Simulation summary

formula; system; functional; remark; thermochemical threshold energy at 0 K [eV]
the gas-phase dissociative ionization e⁻ + C3F8 → C2F5 + CF3⁺ + 2 e⁻; parent molecule: octafluoropropane; PBE0-D3(BJ)//ωB97X-D3(BJ); -; 12.76
gas-phase ion-pair formation e⁻ + MoCl5(NHtBu) → MoCl4(NHtBu)⁺ + Cl⁻ + e⁻; -; B2GP-PLYP-D3(BJ)//ωB97X-D3(BJ); "not checked against measurements; the neutral has a lower form"; 6.19
gas-phase dissociative ionization e⁻ + TaCl3(OiPr) → TaCl2(OiPr)⁺ + Cl + 2 e⁻; -; B2GP-PLYP-D3(BJ)//ωB97X-D3(BJ); not checked against measurements; 10.94
gas-phase ion-pair formation e⁻ + AlMe2(NHMe) → AlMe(NHMe)⁺ + CH3⁻ + e⁻; -; CCSD(T)//ωB97X-D3(BJ); not checked against measurements; 9.85